Calculated properties

[binary-encounter-Bethe (BEB) theory on G0W0 levels//ωB97X-D3(BJ)] gaseous MgCl(OH), name: chloro(hydroxo)magnesium (remark: not checked against measurements): total ionization cross section at an incident electron energy of 100 eV = 7.88 Å², total ionization cross section at an incident electron energy of 200 eV = 6.14 Å², total ionization cross section at an incident electron energy of 500 eV = 3.56 Å², total ionization cross section at an incident electron energy of 1000 eV = 2.15 Å²
[r2SCAN molecular dynamics] fluorinated monoclinic HfO2(001) with 7.6 bridging F per nm², recoil ejection of Hf from the surface, kick 50° from the outward normal at a random open azimuth to the Hf atom, which has 4 Hf-O and 2 Hf-F bonds to the surface and lies 1.13 Å below the highest atom, 1.06 nm² cell at 0 K (remark: not checked against measurements; may be off, as the trajectory didn't conserve energy well; it probably has to squeeze past another atom; a weaker kick sends it skimming sideways, and might free it in the end): Eth for ejection of Hf as HfO2 = 34.6 eV
[DFT-r2SCAN] cubic cobalt disilicide (CoSi2) [Fm-3m, cubic], cleavage through a sheet of Ta on Co sites in the (111) plane, CaF2-type structure, coverage 2.05 Ta nm⁻² or 1 per 4 2D primitive cells, neutral supercell, fracture between atomic layers separated by 1.53 Å, both surfaces Si-terminated, reference with Ta already in the crystal: net Bader charge of tantalum = 0.80 e, closest Ta-Si contact = 2.471 Å, sheet-normal dilatation = 0.16 Å
[optB88-vdW//rev-vdW-DF2] N2O* dissociation into N2* + O* on the Ir(111) surface at an acac coverage of 3.1 nm⁻², 1.61 nm² cell, acac: acetylacetonate (remark: the same calculation in rev-vdW-DF2 missed its lab check on clean surfaces' barriers; the layer has a lower arrangement that the search missed; the search may have missed a lower arrangement of the layer): energy of the activated complex relative to the reactant in the gas phase = -0.80 eV
[r2SCAN+rVV10] hydroxylated (101) surface of α-cristobalite SiO2, 4.9 OH nm⁻², all single silanols, reaction O-Co(EtCp)* + H2O → O-Co(OH)* + EtCpH (co-reactant's ligand exchange; following O-H* + Co(EtCp)2 → O-Co(EtCp)* + EtCpH; the grafted Co is bonded to one O and one OH of the surface), 1.63 nm² surface cell (remark: this method missed its lab check on barriers; a spin crossing wasn't calculated): transition-state energy relative to the separated reactants = 0.18 eV, Ea,rev (from adsorbed products) = 0.63 eV
[PBEsol on r2SCAN geometries] La atom inserted into amorphous TiSi, initial guess: largest voids, structure relaxed, mean across sites (remark: not checked against measurements; a learned potential made the glass): incorporation energy with respect to bulk La = 0.90 eV
[DFT-PBEsol] pristine Ru(0001) slab, band of the C-H stretch of CH3 bonded to C (the higher in wavenumber of 2 such; 2 modes per cell) at the reacting site after the step SiH3(NiPr2) → SiH3* + NiPr2*, cell area 1.0 nm² (remark: the product may have lower forms): average length of the stretching bonds = 1.104 Å
[optB88-vdW//rev-vdW-DF2] reaction Ni(tmeda)(C2H5)Cl* → Ni(tmeda)Cl* + C2H5* on Ni(111), tmeda: tetramethylethylenediamine (remark: the same calculation in rev-vdW-DF2 missed its lab check; the barrier may be too low, as DFT didn't follow the whole path): reaction barrier measured from the adsorbed reactant = 0.16 eV
[HSE06 on r2SCAN geometries] amorphous In-Ga-Zn-O (In:Ga:Zn = 3:2:1), O atom (bonded to 2 Ga and 1 Zn; to 2 Ga and 2 Zn without the defect; 3.31 Å from the defect) at interstitial H (charge +1; as a hydroxyl; nearest metals Zn at 2.4 Å, In at 2.6 Å, Zn at 2.8 Å, Ga at 3.2 Å and Ga at 3.4 Å) (remark: such values missed their lab check; a learned potential made the glass): electric quadrupole coupling constant C_Q of the O-17 nucleus = -4.94 MHz
[rev-vdW-DF2] the reaction WBr5* + AlH2* → WBr4* + AlH2Br* on W(110) (remark: this method puts whole depositions too far uphill): reaction energy for separately adsorbed reactants and products = -0.94 eV
[PBEsol ΔSCF on r2SCAN geometries] zinc-blende gallium arsenide [F-43m, cubic], silver-for-gallium substitution (Ag_Ga), charge -2, atom: As with 3 Ga at 2.40 Å and 1 Ag at 2.51 Å, 2.5 Å from the defect (remark: such values missed their lab check; one k-point can split like atoms by about 0.3 eV): change in arsenic 3d binding energy from its perfect-crystal value = -0.90 eV
[DFT-PBEsol] S-for-anion substituted Pca21 ZrO2, 1.56% of the anion sites, no applied stress, Zr32O63S model cell, single-domain crystal, axis convention: 1 the longest axis, 3 parallel to P on the fluorite-referenced branch (remark: not checked against measurements): elastic stiffness C11 = 360 GPa, elastic stiffness C22 = 360 GPa, elastic stiffness C33 = 345 GPa, elastic stiffness C23 = 122 GPa, elastic stiffness C13 = 108 GPa, elastic stiffness C12 = 147 GPa
[rev-vdW-DF2] CH-covered Rh(100), surface cell area 1.16 nm²: work function Φ at 10.3 nm⁻² = 4.09 eV, mean Bader partial charge summed over each adsorbate, at 10.3 adsorbates per square nanometer = -0.37 e, work function Φ at 12.0 nm⁻² = 3.96 eV, mean Bader partial charge summed over each adsorbate, at 12.0 adsorbates per square nanometer = -0.35 e, work function Φ at 13.8 nm⁻² = 3.83 eV, mean Bader partial charge summed over each adsorbate, at 13.8 adsorbates per square nanometer = -0.34 e
[DFT-HSE06] SiO2 on (001)-oriented Si0.75Ge0.25 strained to match the silicon lattice, Si atom (bonded to 3 Si at 2.33 to 2.35 Å; 2.4 Å from the defect's centre; 4.9 Å into the Si0.75Ge0.25 from the interface) at a Ge vacancy (charge -1; spin moment 1 μB; 6.3 Å into the Si0.75Ge0.25 from the interface) in a stack (remark: one small model of the interface; the alloy is an ordered stand-in): ground-state intrinsic atomic orbital (IAO) charge on the silicon atom = -0.04 e
[r2SCAN+rVV10] antipolar Pbca-HfO2 with 6.25% of the host cations replaced by yttrium and 1.56% of the oxygen sites left vacant to compensate, epitaxially strained to the (001) plane of the polar phase at -2% biaxial strain, in its own lowest-energy orientation, single Hf30Y2O63 SQS: cell volume divided by the number of cation sites = 33.27 Å3, mean of the two in-plane normal stresses (positive in tension) = -0.4 GPa
[BEEF-vdW on rev-vdW-DF2 geometries] uncoated RuAl(110) substrate, ordered monolayer of the phosphonic acid C6H7O3P (R-PO(OH)2 → RPO3* + H2, R = phenyl) (remark: this kind of calculation missed its lab check; r2SCAN+rVV10's magnetism here may be an artefact; at one density or more, the molecules pull a cation off the surface, and may etch it): preferred areal density based on per-molecule energy (3.19 versus 3.99) = 3.19 molecules/nm²